DFT results

ωB97X-D3(BJ) predicts that gaseous SiH2FBr⁺ (doublet, cation of: bromofluorosilane) has a distance from the silicon centre to a ligand hydrogen atom of 1.467 Å, a Si-F internuclear distance of 1.561 Å, a Si-Br internuclear distance of 2.382 Å, a θ_Br-Si-F of 104 degrees, a θ_Br-Si-H of 98 degrees and a minimum bond angle θ(F–Si–H) of 114 degrees.

B3LYP-D4/C-PCM gives the third transition state in the aqueous cleavage of the Si-H bond of Si(GeH3)2(SiH3)-H (a cluster model of SiGe) by OH⁻ (3 further explicit waters, etchant at 1 mol/L, associative path; at this point: H transfer) a Si–H distance to the leaving group of 3.380 Å and an imag. freq. (abs. value) of 696 1/cm.

ωB97X-D3(BJ) predicts that the transition state for the insertion reaction SiH(CH3)3 + SiHCl → CH3Si(CH3)2SiH2Cl in the gas phase (singlet path) has a Si···H separation in the bond undergoing cleavage of 1.78 Å, a Si–H Mayer BO (bond being broken) of 0.34, a forming-bond distance r(Si–Si) of 2.41 Å, a Mayer BO (Si-Si, forming) of 0.71, a bond-forming Si···H distance of 1.63 Å and a MBO(Si···H) for the bond being formed of 0.59.

B3LYP-D4/C-PCM gives the intermediate in the aqueous oxidation of the Si-H bond of Si(AsH2)(SiH3)(OH)-H (a cluster model of silicon with arsenic) by H2O2 (3 further explicit waters, etchant at 1 mol/L, multistep oxidation; at this point: adduct) a Si–H distance to the leaving group of 1.490 Å.

ωB97X-D3(BJ) gives gaseous SiH(OSiH3)⁻ (doublet, anion of: hydrido(siloxo)silicon) a distance from the silicon centre to a ligand hydrogen atom of 1.566 Å, a distance from the silicon centre to a ligand oxygen atom of 1.768 Å and a H-Si-O angle (at the central atom) of 95 degrees.

ωB97X-D3(BJ) predicts that the gas-phase oxidative addition of SiH4 to Rh(Me-amd)(CO)2 to give RhH(Me-amd)(SiH3)(CO)2 (Me-amd: N,N'-dimethylacetamidinate) has a distance in the product between the formerly bonded Si and H atoms of 2.56 Å, a Mayer bond index for the cleaved Si-H bond in the product of 0.07, a length of the newly formed Rh–Si bond in the product of 2.33 Å, a Rh–Si Mayer bond order in the product (new bond) of 0.83, a length of the newly formed Rh–H bond in the product of 1.56 Å and a Rh–H Mayer bond order in the product (new bond) of 0.83.

ωB97X-D3(BJ) gives gaseous SiHCl2I⁻ (doublet, anion of: dichloroiodosilane) a Si-H internuclear distance of 1.488 Å, a shortest central atom–ligand distance d(Si–Cl) of 2.115 Å, a maximum Si–Cl distance (central atom to ligand) of 2.206 Å, a Si-I internuclear distance of 2.739 Å, a chlorine–silicon–chlorine angle of 100 degrees and a minimum bond angle θ(Cl–Si–H) of 97 degrees.

ωB97X-D3(BJ) predicts that the gas-phase oxidative addition Ru(cod)(CO)2 + SiH4 → RuH(SiH3)(cod)(CO)2 (cod: 1,5-cyclooctadiene) (remark: the path may end in a higher isomer of the product) has a distance in the product between the formerly bonded Si and H atoms of 4.04 Å, a Mayer bond index for the cleaved Si-H bond in the product of 0.00, a length of the newly formed Ru–Si bond in the product of 2.45 Å, a Ru–Si Mayer bond order in the product (new bond) of 0.80, a length of the newly formed Ru–H bond in the product of 1.63 Å and a Ru–H Mayer bond order in the product (new bond) of 0.77.